Calculated properties

isolated In⁰–Tl⁰ atom pair, pair potential normalized to the Coulomb repulsion of the bare nuclei, lowest electronic state obtained by scalar-relativistic r²SCAN (remark: not checked against measurements) -> screening function χ at an internuclear separation of 0.4 Å 0.0606, screening function χ at an internuclear separation of 0.45 Å 0.0477, screening function χ at an internuclear separation of 0.5 Å 0.0383, screening function χ at an internuclear separation of 0.6 Å 0.0259, screening function χ at an internuclear separation of 0.7 Å 0.0175, screening function χ at an internuclear separation of 0.8 Å 0.0119
bare C54-TiSi2(001), MoO2Cl2 adsorbed on a full inhibitor layer of aniline (bound by aniline → C6H6N* + H*; 4.5 per nm²), less one molecule per cell,, 1.57 nm² cell by r²SCAN+rVV10 (remark: not checked against measurements; the slab has a lower form) -> energy of molecular adsorption, with negative values meaning bound -1.12 eV
dehydrated amorphous SiO2 surface exposing strained silicon atoms and bearing 1.4 free OH groups per square nanometer, O atom (bonded to H and S; donating an H bond to O) of intact adsorbed MeSO3H, surface coverage 0.69 nm⁻² by r²SCAN ΔSCF on r²SCAN+rVV10 geometries (remark: not checked against measurements; one small patch, and a learned potential made the glass; the surface is metastable, as it has a lower form; at best metastable, as a reacted form is lower) -> core-level O 1s binding-energy shift (relative to O bonded to H and S in gaseous MeSO3H) 0.09 eV, initial-state part of the O 1s shift (relative to O bonded to H and S in gaseous MeSO3H) 1.13 eV, final-state (screening) part of the O 1s shift (relative to O bonded to H and S in gaseous MeSO3H) -1.04 eV
SiBr4 adsorbed on Si-terminated TiSi(210) (axes b < c < a) by rev-vdW-DF2 -> closest Br(ads)–Ti(surf) contact 2.76 angstrom, longest Br-Si bond length in the adsorbate 2.29 angstrom
Ti5Si3(0001) slab with Si/Ti termination and a N(CH3)2 adsorbate layer, in-plane cell area 1.44 nm² by rev-vdW-DF2 (remark: the program warned about an electronic state) -> Φ at 2.8 adsorbates per nm² 2.90 eV, average QTAIM (Bader) charge per adsorbate at 2.8 nm⁻² -0.72 e, Φ at 3.5 adsorbates per nm² 2.83 eV, average QTAIM (Bader) charge per adsorbate at 3.5 nm⁻² -0.73 e, Φ at 5.6 adsorbates per nm² 3.34 eV
amorphous InGaZnO4 (cooled at 270 K/ps), O atom (bonded to 1 In and 3 Zn; to 1 In and 2 Zn without the defect; 2.36 Å from the defect) at an O vacancy (charge +2; the missing O was bonded to 3 In and 1 Zn; nearest metals In at 1.8 Å, Zn at 2.2 Å, In at 2.4 Å, In at 2.6 Å and Zn at 3.3 Å) by HSE06 on r²SCAN geometries (remark: such values missed their lab check; a learned potential made the glass; includes a lasting rearrangement of the glass) -> ¹⁷O C_Q 2.25 MHz
the aqueous cleavage of the Si-C bond of SiF3-CH3 (a cluster model of a low-k organosilicate) by F⁻, 4 further explicit waters, etchant at 1 mol/L, associative path by ωB97M-V/C-PCM//B3LYP-D4 (remark: this method missed its lab check) -> relative Gibbs energy of the pre-reactive complex (25 °C, separated reactants as zero) 38.0 kJ mol⁻¹, relative Gibbs energy of intermediate 1 (adduct, 25 °C, separated reactants = 0) -7.0 kJ mol⁻¹, ΔG of TS2 vs. separated reactants (Si–O formation, 25 °C) 12.0 kJ mol⁻¹, Gibbs free energy of the second intermediate (adduct) relative to the separated reactants at 25 °C 11.3 kJ mol⁻¹, Gibbs energy of the third transition state relative to the separated reactants (Si-C breaks and H transfer, 25 °C) 114.4 kJ/mol, ΔG(separated reactants → product complex) at 25 °C -115.5 kJ mol⁻¹
OSG network (SiCOH) of composition Si22C22O33H66 with as many CH3 groups as silicon atoms, reaction Si-CH3 + HF → Si-F + CH4 of one molecule with one Si-CH3 bond, at one 1.85 Å bond picked for a low transition state, with the attacked Si bonded to 2 O and 2 C, and the leaving C to 3 H and 1 Si at angles of 111°, 111° and 113° to the bond, before the molecule comes by r²SCAN+rVV10 (remark: the glass is a bond-switching model) -> q_Bader(attacked Si) 3.04 e, partial charge (Bader) on the leaving C -0.73 e
amorphous In-Ga-Zn oxide (In:Ga:Zn = 3:2:1), O atom (bonded to 4 In; 2.77 Å from the defect) at interstitial H (charge +1; as a hydroxyl; nearest metals Ga at 2.4 Å, In at 2.6 Å, In at 2.9 Å, In at 2.9 Å and In at 3.1 Å) by LAK on r²SCAN geometries (remark: such values missed their lab check; a learned potential made the glass; includes a lasting rearrangement of the glass) -> ¹⁷O C_Q -2.06 MHz
the second transition state in the aqueous cleavage of the Si-O bond of Si(OH)3-OSi(OH)3 (a cluster model of SiO2) by HF, 3 further explicit waters, etchant at 1 mol/L, associative path; at this point: H transfer by B3LYP-D4/C-PCM -> Si–O(leaving group) distance 1.844 angstrom, absolute value of the imaginary frequency 541 1/cm
isolated Fe⁰–Ni⁰ atom pair, lowest-lying state found, classical elastic scattering, repulsive part of the interaction, vs. relative kinetic energy by scalar-relativistic CCSD(T) (remark: not checked against measurements; less sure, as one determinant describes the pair poorly) -> MTCS at 100 eV 3.10 Å², MTCS at 300 eV 1.93 Å², MTCS at 1000 eV 1.05 Å², MTCS at 3000 eV 0.558 Å²
MgO (rock salt), I4/mmm phase, (001) film, biaxial strain of +2% by r²SCAN+rVV10 (remark: not checked against measurements) -> O contribution to the valence band maximum 0.98, oxygen character of the conduction-band-edge states 0.51, magnesium character of the conduction-band-edge states 0.49
gas-phase dissociation SH(NEtMe) → SH + NEtMe by ωB97M-V//ωB97X-D3(BJ) (remark: not checked against measurements) -> bond strength (BDE, 0 K) 2.51 eV
ferroelectric Pca2_1 ZrO2(001) film sandwiched between Mo-terminated MoN(0001) electrodes under short-circuit conditions, 8 cation layers, mismatch taken up by straining the NiAs-type MoN, abrupt interfaces, no domain walls, P = 0 taken at cubic fluorite by RPBE on r²SCAN+rVV10 geometries (remark: the same calculation in HSE06 missed its lab check; the electrode is strained by up to 7.6%) -> electron injection barrier at the electrode from which the polarization points away 1.02 eV, Φ_n (P pointing toward the interface) 1.70 eV, Φ_p (P pointing away from the interface) 2.93 eV, hole barrier height for polarization directed toward the interface 2.25 eV
an O vacancy in amorphous In-Ga-Zn oxide (In:Ga:Zn = 3:1:1), 168-atom sample no. 2 by r²SCAN (remark: a learned potential made the glass; not checked against measurements) -> mean relative energy of all O-site configurations, each locally relaxed only, vs. the lowest-energy structure found, charge +2 1.74 eV, standard deviation of the energy among all O sites at charge state +2 after local relaxation only 0.84 eV
Sn-doped polar orthorhombic (Pca2_1) HfO2 with Sn on 6.25% of the cation sites and uncompensated vacancies on 3.12% of the O sites, fully relaxed, one Hf30Sn2O62 special quasirandom structure (SQS), single-domain, x_1 along the long axis and x_3 along P, with P referenced to fluorite by LDA (remark: not checked against measurements) -> e33 -1.36 C/m², e31 -1.41 C/m², e32 -1.57 C/m², e15 -0.22 C/m², e24 0.62 C/m²
Zr3Au2Al (space group Fd-3m), r2SCAN-relaxed structure by LAK + Boltzmann transport with a constant mean free path (remark: the same calculation in r2SCAN missed its lab check) -> initial slope dρ_H/dB of the ordinary Hall resistivity at 295 K (negative if electron-like) 5.81 ×10⁻¹⁰ m³/C
reaction Cu(hfac)2* → Cu(hfac)* + hfac* on Al-terminated θ-CuAl2(001) precovered with 1.1 hfac per nm², 1.83 nm² cell, hfac: hexafluoroacetylacetonate by harmonic transition-state theory on optB88-vdW//rev-vdW-DF2 (remark: the same calculation in rev-vdW-DF2 missed its lab check on clean surfaces' barriers; the layer rearranges into a higher form than its reference, and a lower one may exist; only an estimate, as no saddle converged; may be too fast, as any rise to the separated fragments isn't counted) -> base-10 logarithm of the reaction probability per incident gas molecule at 300 °C, if not blocked by the layer 0.0
atomic I adsorbed on Al/Sc-terminated Al3Sc(111) by detailed balance with unit sticking on RPBE//rev-vdW-DF2 (remark: the same calculation in rev-vdW-DF2 missed its lab check on binding energies) -> log10(k_d/s⁻¹) for desorption at 200 °C -12.5, log10(k_d/s⁻¹) for desorption at 300 °C -7.9, log10(k_d/s⁻¹) for desorption at 400 °C -4.7
HfO2 (space group Pca21), C on O's site, charge +1, spin 1/2, on the O site with 4 Hf at a mean 2.18 Å, about C1 symmetry, nucleus: Hf with 6 O at 2.05 to 2.25 Å and 1 C at 2.36 Å, 2.36 Å from the atom with the most spin by DD-PBE0 on HSE06 geometries (remark: the electron may be partly the host's own; the isotropic part lacks core polarization) -> ¹⁷⁷Hf Fermi contact hyperfine interaction 77.8 MHz, ¹⁷⁷Hf anisotropic hyperfine parameter b (A∥ = a + 2b) 8.10 MHz
second transition state in the aqueous cleavage of the Si-O bond of Si(OSiH3)2(NH2)-OSiH3 (a cluster model of silicon oxynitride) by F⁻, 3 further explicit waters, etchant at 1 mol/L, associative path; at this point: Si-O breaks by B3LYP-D4/C-PCM -> Si–O(leaving group) distance 2.533 angstrom, absolute value of the imaginary frequency 85 1/cm
gas-phase ion-pair formation e⁻ + PO(OMe) → PO⁻ + OCH3⁺ (rearranged) + e⁻ by B2GP-PLYP-D3(BJ)//ωB97X-D3(BJ) (remark: not checked against measurements) -> reaction threshold energy from thermochemistry at 0 K 10.38 eV
monoclinic ZrO2 (space group P21/c), V_O center, charge -1, spin 1/2, on the O site with 4 Zr at a mean 2.21 Å, about C1 symmetry, nucleus: O with 3 Zr at 2.02 to 2.11 Å, 2.1 Å from the atom with the most spin by r²SCAN on HSE06 geometries (remark: in a test radical the isotropic part was over 25% off the all-electron value) -> ¹⁷O hyperfine coupling (A_xx + A_yy + A_zz)/3 -3.75 MHz, ¹⁷O dipolar hyperfine coupling T (A∥ = a_iso + 2T) -2.28 MHz
a-InGaZnO (In:Ga:Zn = 1:2:1), In atom (bonded to 6 O at 2.05 to 2.47 Å), quenched structure 4, no defects by r²SCAN (remark: such values missed their lab check, which had only other elements; a learned potential made the glass; the sign means little, as η is near 1) -> ¹¹⁵In NQCC (C_Q) -162 MHz, quadrupole asymmetry parameter η 0.97